Simulation summary

formula	symmetry	system	method	remark	result
S<sub>2</sub>Se<sub>2</sub>SnTi	P-3m1	on the lattice of TiPtS2Se2	r2SCAN+D3(BJ)	-	average nearest-neighbor distance 2.514 Å; average Sn-site bond length (6 nearest neighbors) 2.579 Å
AgCu<sub>2</sub>GaS<sub>4</sub>	Pmn2<sub>1</sub>	on the lattice of AgCd2GaS4	r²SCAN	-	average nearest-neighbor distance 2.426 Å; average Cu-site bond length (4 nearest neighbors) 2.430 Å
ordered MoIn<sub>0.5</sub>Ga<sub>0.5</sub>O<sub>4</sub>	Imm2	+4.5% shear strain between [001] and [010]	r²SCAN	-	average nearest-neighbor distance 1.958 Å; d<sub>min</sub>(Mo–first shell) 1.858 Å; first-shell Mo bond distance (max.) 2.048 Å
TiZr3O8	P-4m2	on the lattice of HfZr3O8	GGA-PBEsol	-	average nearest-neighbor distance 2.041 Å; average Ti-site bond length (4 nearest neighbors) 1.999 Å
LaNaO<sub>6</sub>Zr<sub>2</sub>	R3	on the lattice of NaLaTi2O6	GGA-PBEsol	-	average nearest-neighbor distance 2.025 Å; average Zr-site bond length (6 nearest neighbors) 2.010 Å
AsGa<sub>4</sub>In<sub>3</sub>P<sub>6</sub>	R3m	+3% biaxial strain in the (0001) plane, other dimensions held	HSE	-	average nearest-neighbor distance 2.462 Å; d<sub>min</sub>(Ga–first shell) 2.382 Å; first-shell Ga bond distance (max.) 2.519 Å
Fe<sub>3</sub>In<sub>4</sub>Mn	P4/mmm	-	GGA-PBEsol	doubtful	average nearest-neighbor distance 2.760 Å; cell length a 2.948 Å; c-axis lattice parameter 14.58 Å
Al<sub>3</sub>Cu<sub>6</sub>NbTi<sub>2</sub>	P4/mmm	-1.5% biaxial strain in the (001) plane, other dimensions held	GGA-PBEsol	-	average nearest-neighbor distance 2.543 Å; d<sub>min</sub>(Ti–first shell) 2.649 Å; first-shell Ti bond distance (max.) 2.798 Å
CuOSc<sub>3</sub>	Cmcm	+2% uniaxial strain along [100], other dimensions held	r²SCAN	-	average nearest-neighbor distance 2.365 Å; d<sub>min</sub>(Sc–first shell) 2.263 Å; first-shell Sc bond distance (max.) 2.285 Å
CdPd	Pm-3m	on the lattice of PdIn	r²SCAN	-	average nearest-neighbor distance 2.829 Å; average Cd-site bond length (8 nearest neighbors) 2.829 Å
CoFe	C2/m	+3% biaxial strain in the (001) plane, other dimensions held	GGA-PBEsol	-	average nearest-neighbor distance 2.413 Å; d<sub>min</sub>(Co–first shell) 2.416 Å; first-shell Co bond distance (max.) 2.498 Å
GaO<sub>3</sub>Sc	R3m	on the lattice of GaAlO3	GGA-PBEsol	-	average nearest-neighbor distance 1.888 Å; average Sc-site bond length (5 nearest neighbors) 1.912 Å
In<sub>3</sub>Mn<sub>2</sub>Ni	P4/mmm	+3% biaxial strain in the (110) plane, other dimensions held	GGA-PBEsol	-	average nearest-neighbor distance 2.773 Å; d<sub>min</sub>(Ni–first shell) 2.690 Å; first-shell Ni bond distance (max.) 3.045 Å
AuCd-type NbPt	-	+3% shear strain between [001] and [100]	r²SCAN	-	average nearest-neighbor distance 2.788 Å; d<sub>min</sub>(Pt–first shell) 2.788 Å; first-shell Pt bond distance (max.) 2.936 Å
CSi<sub>4</sub>Sn<sub>3</sub>	Pmm2	+2% biaxial strain in the (001) plane, other dimensions held	r²SCAN	-	average nearest-neighbor distance 2.284 Å; d<sub>min</sub>(Si–first shell) 1.933 Å; first-shell Si bond distance (max.) 2.576 Å
ordered TlBr<sub>0.8</sub>I<sub>0.2</sub>	C2/m	+3% biaxial strain in the (001) plane, other dimensions held	r²SCAN	-	average nearest-neighbor distance 3.371 Å; d<sub>min</sub>(Tl–first shell) 3.338 Å; first-shell Tl bond distance (max.) 3.583 Å
ordered BeZnS<sub>0.5</sub>Te<sub>1.5</sub>	R3m	+3.38% shear strain between [11-20] and [0001]	HSE	-	average nearest-neighbor distance 2.364 Å; d<sub>min</sub>(Be–first shell) 2.080 Å; first-shell Be bond distance (max.) 2.474 Å
CoRu<sub>3</sub>	Immm	on the lattice of Fe3Co	r²SCAN	-	average nearest-neighbor distance 2.373 Å; average Ru-site bond length (8 nearest neighbors) 2.490 Å
F<sub>2</sub>FeO<sub>8</sub>Sb<sub>2</sub>V	P-1	on the lattice of FeVP2O8F2	GGA-PBEsol	-	average nearest-neighbor distance 1.836 Å; average Sb-site bond length (4 nearest neighbors) 1.923 Å
Co<sub>3</sub>Fe<sub>4</sub>Ni	I4/mmm	on the lattice of Fe4Ir3Ni	GGA-PBEsol	-	average nearest-neighbor distance 2.568 Å; average Co-site bond length (12 nearest neighbors) 2.580 Å
BaBiKTe<sub>3</sub>	P2<sub>1</sub>/m	on the lattice of BaAgBiTe3	r²SCAN	-	average nearest-neighbor distance 3.128 Å; average K-site bond length (6 nearest neighbors) 3.289 Å
NiSe<sub>4</sub>Y<sub>5</sub>	I4/m	+2.4% biaxial strain in the (001) plane, other dimensions held	r²SCAN	-	average nearest-neighbor distance 2.793 Å; d<sub>min</sub>(Y–first shell) 2.677 Å; first-shell Y bond distance (max.) 3.130 Å
Pb4Sn3Se2Te5	R3m	-	r²SCAN	doubtful: the cell may not be fully relaxed	average nearest-neighbor distance 3.148 Å; d<sub>min</sub>(Sn–first shell) 3.032 Å; first-shell Sn bond distance (max.) 3.213 Å
Y3CoTe	P21/m	+4.5% shear strain between [010] and [100]	r²SCAN	-	average nearest-neighbor distance 2.826 Å; d<sub>min</sub>(Te–first shell) 3.123 Å; first-shell Te bond distance (max.) 3.381 Å